Computed values

Task: estimate the r²SCAN result for KAu(N$_3$)$_4$ in No. 15.
Answer: G 5.2 GPa, modulus of elasticity 13.9 GPa, Poisson's ratio 0.35, crystallographic density D$_x$ 3.12 g/cc, B 13.5 GPa and elastic anisotropy (universal index) 5.7

Task: estimate the r²SCAN result for La$_7$Pd$_3$ in No. 186.
Answer: bulk resistivity times mean free path along the axis where the product is largest 40.3 ×10⁻¹⁶ Ω m²

Task: estimate the r²SCAN result for HfNiIrGa in No. 216.
Answer: stiffness matrix element C$_{11}$ 227 GPa, stiffness matrix element C$_{12}$ 189 GPa and stiffness matrix element C$_{44}$ 87.3 GPa

Task: estimate the r²SCAN result for orthorhombic palladium monosilicide.
Answer: plasma energy 5.45 eV, r.m.s. Fermi speed 8.29 ×10⁵ m/s, ρ$_{0λ}$ product 14.2 ×10⁻¹⁶ Ω m², ω$_p$,min 5.02 eV, ω$_p$,max 6.02 eV and ρλ product along the best axis 11.3 ×10⁻¹⁶ Ω m²

Q: What does HSE06 give for K3V3O8 in P-3m1?
A: The magnitude of the largest V magnetic moment within atomic spheres is 1.51 μB.

Q: What does r2SCAN+rVV10 shifted to the HSE06 gap give for Ba$_2$PbTe$_3$ in No. 71?
A: The refractive index along the a axis at 589 nm is 3.19, the refractive index n$_b$ at 589 nm is 4.27 and the refractive index at 589 nm for light polarized along c is 3.07.

Task: estimate the r2SCAN+U result for Cu$_3$CrO$_6$ in No. 146.
Answer: mean Bader charge on copper atoms 1.27 e, mean Bader charge on chromium atoms 2.14 e and mean Bader charge on oxygen atoms -0.99 e

Task: estimate the r2SCAN+rVV10 result for Fr$_3$PaTe$_8$ in No. 121.
Answer: calculated electronic band gap 1.03 eV

Q: What does r²SCAN give for Sr2MgIn3 in Cm?
A: The Sr 4d PDOS at E$_F$ (states/eV/Sr atom) is 0.36, the In 5s PDOS at E$_F$ (states/eV/In atom) is 0.027 and the In 5p PDOS at E$_F$ (states/eV/In atom) is 0.39.

Q: What does r²SCAN give for KBaPb$_4$ in No. 216?
A: The occupation n_6p per Pb atom is 2.7 and the Pb 6p-band center vs. E$_F$ (occupied states) is -1.95 eV.

Q: What does r²SCAN give for TaW$_3$Mo$_4$ in No. 47?
A: The total DOS at the Fermi energy calculated with SOC is 0.41 per eV per atom.

Task: estimate the r²SCAN result for Sc$_2$ZrIr$_9$ in No. 123.
Answer: wavelength of the dip in reflectivity 450 nm and reflectance R(λ$_{dip}$) 46 %